Computed values

[HISS] O-vacancy defect near the interface between SiO2 and Si(110), 2-coordinated site (all Si) in amorphous SiO2, 5.5 Å away from interface 2 (remark: one site in one model; one charge is only metastable; the same calculation in HSE06 missed its lab check): trap energy ET − EV for the +1/0 transition, referenced to the Si valence band = -1.16 eV
[scalar-relativistic CCSD(T)] V + Sb system (two neutral atoms in free space), b = 0 trajectory on the lowest electronic state found, as a function of relative translational energy (remark: not checked against measurements): minimum internuclear distance at a collision energy of 1 eV = 1.959 Å, minimum internuclear distance at a collision energy of 3 eV = 1.858 Å, minimum internuclear distance at a collision energy of 10 eV = 1.657 Å, minimum internuclear distance at a collision energy of 30 eV = 1.413 Å, minimum internuclear distance at a collision energy of 100 eV = 1.127 Å, minimum internuclear distance at a collision energy of 300 eV = 0.855 Å